First-principles data

| formula | space group | theory | result |
|---|---|---|---|
| AgIn3Sb2Te2 | P-4m2 | r²SCAN+rVV10 | phonon MFP at 50% of cumulative κL at 300 K from the Boltzmann transport equation with r2SCAN 37.8 nm; 4-phonon to total scattering rate ratio for heat-carrying modes (phonon BTE, r2SCAN, 300 K) 29.9 % |
| orthorhombic gadolinium aluminate | - | r²SCAN | phonon MFP at 50% of cumulative κL at 300 K from the Boltzmann transport equation with r2SCAN 82.5 nm; 4-phonon to total scattering rate ratio for heat-carrying modes (phonon BTE, r2SCAN, 300 K) 4.0 % |
| tetragonal AgCuZnSnTe4 | I-4, No. 82 | r²SCAN+rVV10 | phonon MFP at 50% of cumulative κL at 300 K from the Boltzmann transport equation with r2SCAN 99.5 nm; 4-phonon to total scattering rate ratio for heat-carrying modes (phonon BTE, r2SCAN, 300 K) 22.9 % |
| trigonal Zn3MnS4 | P3m1, No. 156 | r²SCAN+rVV10 | phonon MFP at 50% of cumulative κL at 300 K from the Boltzmann transport equation with r2SCAN 201.3 nm; 4-phonon to total scattering rate ratio for heat-carrying modes (phonon BTE, r2SCAN, 300 K) 26.4 % |
| rhombohedral Gd3InO6 | R-3, No. 148 | r²SCAN+rVV10 | phonon MFP at 50% of cumulative κL at 300 K from the Boltzmann transport equation with r2SCAN 121.7 nm; 4-phonon to total scattering rate ratio for heat-carrying modes (phonon BTE, r2SCAN, 300 K) 2.8 % |
| monoclinic tin(II) phosphate (Sn3(PO4)2) | P2_1/c, No. 14 | r²SCAN | phonon MFP at 50% of cumulative κL at 300 K from the Boltzmann transport equation with r2SCAN 8.9 nm; 4-phonon to total scattering rate ratio for heat-carrying modes (phonon BTE, r2SCAN, 300 K) 25.4 % |
| AlRuO4 | P21/c | r²SCAN | phonon MFP at 50% of cumulative κL at 300 K from the Boltzmann transport equation with r2SCAN 66.2 nm; 4-phonon to total scattering rate ratio for heat-carrying modes (phonon BTE, r2SCAN, 300 K) 2.5 % |
| Ba2La3Ti3NbO15 | P3c1 | r²SCAN | phonon MFP at 50% of cumulative κL at 300 K from the Boltzmann transport equation with r2SCAN 9.9 nm; 4-phonon to total scattering rate ratio for heat-carrying modes (phonon BTE, r2SCAN, 300 K) 13.6 % |
| Cr4SnS8 | F-43m | r²SCAN | phonon MFP at 50% of cumulative κL at 300 K from the Boltzmann transport equation with r2SCAN 135.5 nm; 4-phonon to total scattering rate ratio for heat-carrying modes (phonon BTE, r2SCAN, 300 K) 4.4 % |
| rhombohedral Mo3N2 | R-3m, No. 166 | r²SCAN | phonon MFP at 50% of cumulative κL at 300 K from the Boltzmann transport equation with r2SCAN 40.0 nm; 4-phonon to total scattering rate ratio for heat-carrying modes (phonon BTE, r2SCAN, 300 K) 15.3 % |
| monoclinic LiMn3Cl8 | C2/m, No. 12 | r²SCAN+rVV10 | phonon MFP at 50% of cumulative κL at 300 K from the Boltzmann transport equation with r2SCAN 16.9 nm; 4-phonon to total scattering rate ratio for heat-carrying modes (phonon BTE, r2SCAN, 300 K) 8.3 % |
| tetragonal NaGdPd2F8 | I422, No. 97 | r²SCAN | phonon MFP at 50% of cumulative κL at 300 K from the Boltzmann transport equation with r2SCAN 25.1 nm; 4-phonon to total scattering rate ratio for heat-carrying modes (phonon BTE, r2SCAN, 300 K) 8.8 %; lattice thermal conductivity enhancement on isotopic purification at 300 K (r2SCAN) 0.33 % |
| Tl2O3 | R-3c | r²SCAN | phonon MFP at 50% of cumulative κL at 300 K from the Boltzmann transport equation with r2SCAN 48.4 nm; 4-phonon to total scattering rate ratio for heat-carrying modes (phonon BTE, r2SCAN, 300 K) 6.8 % |
| orthorhombic ZrTi2N4 | Cmcm, No. 63 | r²SCAN | phonon MFP at 50% of cumulative κL at 300 K from the Boltzmann transport equation with r2SCAN 8.4 nm; 4-phonon to total scattering rate ratio for heat-carrying modes (phonon BTE, r2SCAN, 300 K) 16.7 % |
| rhombohedral InGeTe | R-3m, No. 166 | r²SCAN+rVV10 | phonon MFP at 50% of cumulative κL at 300 K from the Boltzmann transport equation with r2SCAN 83.2 nm; 4-phonon to total scattering rate ratio for heat-carrying modes (phonon BTE, r2SCAN, 300 K) 17.1 % |
| orthorhombic Hf6PtC4 | Cmcm, No. 63 | r²SCAN | phonon MFP at 50% of cumulative κL at 300 K from the Boltzmann transport equation with r2SCAN 49.4 nm; 4-phonon to total scattering rate ratio for heat-carrying modes (phonon BTE, r2SCAN, 300 K) 4.9 %; ratio of polycrystalline to single-crystal lattice thermal conductivity for 50 nm grains at 300 K in r2SCAN 46.4 % |
| WOI2Br | C2/m | r²SCAN+rVV10 | phonon MFP at 50% of cumulative κL at 300 K from the Boltzmann transport equation with r2SCAN 12.5 nm; 4-phonon to total scattering rate ratio for heat-carrying modes (phonon BTE, r2SCAN, 300 K) 13.7 % |
| orthorhombic Si2Te | Cmcm, No. 63 | r²SCAN+rVV10 | phonon MFP at 50% of cumulative κL at 300 K from the Boltzmann transport equation with r2SCAN 36.2 nm; 4-phonon to total scattering rate ratio for heat-carrying modes (phonon BTE, r2SCAN, 300 K) 11.2 % |
| CaFeO4 | I41/a | r²SCAN | phonon MFP at 50% of cumulative κL at 300 K from the Boltzmann transport equation with r2SCAN 8.0 nm; 4-phonon to total scattering rate ratio for heat-carrying modes (phonon BTE, r2SCAN, 300 K) 9.4 % |
| monoclinic Rh3Ge5 | P2_1/c, No. 14 | r²SCAN | phonon MFP at 50% of cumulative κL at 300 K from the Boltzmann transport equation with r2SCAN 25.5 nm; 4-phonon to total scattering rate ratio for heat-carrying modes (phonon BTE, r2SCAN, 300 K) 6.7 % |
| rhombohedral TlAgO2 | R-3m, No. 166 | r²SCAN | phonon MFP at 50% of cumulative κL at 300 K from the Boltzmann transport equation with r2SCAN 17.5 nm; 4-phonon to total scattering rate ratio for heat-carrying modes (phonon BTE, r2SCAN, 300 K) 25.7 % |
| Sc3GeN2 | P63/mmc | r²SCAN | phonon MFP at 50% of cumulative κL at 300 K from the Boltzmann transport equation with r2SCAN 40.8 nm; 4-phonon to total scattering rate ratio for heat-carrying modes (phonon BTE, r2SCAN, 300 K) 13.4 % |
| GeSiTe3 | P-31m | r²SCAN+rVV10 | phonon MFP at 50% of cumulative κL at 300 K from the Boltzmann transport equation with r2SCAN 30.8 nm; 4-phonon to total scattering rate ratio for heat-carrying modes (phonon BTE, r2SCAN, 300 K) 6.7 % |
| BaGa4O7 | Pnma | r²SCAN | phonon MFP at 50% of cumulative κL at 300 K from the Boltzmann transport equation with r2SCAN 2.5 nm; 4-phonon to total scattering rate ratio for heat-carrying modes (phonon BTE, r2SCAN, 300 K) 16.3 % |
| orthorhombic NaGd4S5 | Immm, No. 71 | r²SCAN | phonon MFP at 50% of cumulative κL at 300 K from the Boltzmann transport equation with r2SCAN 170.5 nm; 4-phonon to total scattering rate ratio for heat-carrying modes (phonon BTE, r2SCAN, 300 K) 14.0 % |
| orthorhombic Y2AuSe | Cmcm, No. 63 | r²SCAN | phonon MFP at 50% of cumulative κL at 300 K from the Boltzmann transport equation with r2SCAN 16.5 nm; 4-phonon to total scattering rate ratio for heat-carrying modes (phonon BTE, r2SCAN, 300 K) 12.0 % |
| tetragonal In2SnTe | I-42d, No. 122 | r²SCAN | phonon MFP at 50% of cumulative κL at 300 K from the Boltzmann transport equation with r2SCAN 90.6 nm; 4-phonon to total scattering rate ratio for heat-carrying modes (phonon BTE, r2SCAN, 300 K) 19.7 % |
| PbSe2 | Fd-3m | r²SCAN | phonon MFP at 50% of cumulative κL at 300 K from the Boltzmann transport equation with r2SCAN 14.1 nm; 4-phonon to total scattering rate ratio for heat-carrying modes (phonon BTE, r2SCAN, 300 K) 11.4 % |
| Ba3Cr2S6 | R-3c | r²SCAN | phonon MFP at 50% of cumulative κL at 300 K from the Boltzmann transport equation with r2SCAN 24.5 nm; 4-phonon to total scattering rate ratio for heat-carrying modes (phonon BTE, r2SCAN, 300 K) 4.5 % |
| monoclinic MnCr2Se4 | C2/m, No. 12 | r²SCAN | phonon MFP at 50% of cumulative κL at 300 K from the Boltzmann transport equation with r2SCAN 19.6 nm; 4-phonon to total scattering rate ratio for heat-carrying modes (phonon BTE, r2SCAN, 300 K) 7.4 % |
| monoclinic La3Mg2TaO9 | P2_1/c, No. 14 | r²SCAN | phonon MFP at 50% of cumulative κL at 300 K from the Boltzmann transport equation with r2SCAN 38.6 nm; r2SCAN-BTE orientationally averaged lattice thermal conductivity at 300 K in the isotopically pure limit 2.84 W m⁻¹ K⁻¹; 4-phonon to total scattering rate ratio for heat-carrying modes (phonon BTE, r2SCAN, 300 K) 4.2 % |
| Ba2VBr6 | P21/c | r²SCAN+rVV10 | phonon MFP at 50% of cumulative κL at 300 K from the Boltzmann transport equation with r2SCAN 19.1 nm; 4-phonon to total scattering rate ratio for heat-carrying modes (phonon BTE, r2SCAN, 300 K) 10.7 % |